First-principles data

Compound  Symmetry  Functional  Result  experiment
trigonal C3 Ge3 Pb1 Si5  P3m1  DFT-r2SCAN  density 5.191 g/cc; mean nearest-neighbour distance 2.113 angstrom; lattice parameter a 3.276 angstrom; c-axis length 20.70 angstrom; ⟨dNN⟩ (Pb site, 10-fold coordination) 3.283 angstrom  -
Cu2SnTe3  Cmc21  DFT-r2SCAN  density 6.055 g/cc; mean nearest-neighbour distance 2.608 angstrom; lattice parameter a 12.95 angstrom; b-axis length 7.454 angstrom; c-axis length 7.146 angstrom; ⟨dNN⟩ (Cu site, 4-fold coordination) 2.576 angstrom  Cu2SnTe3 (tetragonal): density 6.27 g/cm³ (calculated from X-ray cell)
tetragonal Mn-Ni-Au compound Mn2Ni2Au  P4/mbm  DFT-PBEsol  density 11.07 g/cc; mean nearest-neighbour distance 2.461 angstrom; lattice parameter a 6.806 angstrom; c-axis length 2.747 angstrom; ⟨dNN⟩ (Mn site, 6-fold coordination) 2.431 angstrom  -
monoclinic Mg-Zr-Ga compound MgZrGa6  Cm  DFT-r2SCAN  density 6.426 g/cc; mean nearest-neighbour distance 2.837 angstrom; lattice parameter a 11.88 angstrom; b-axis length 8.104 angstrom; c-axis length 9.090 angstrom; interaxial angle β in the conventional cell 108.9 °  -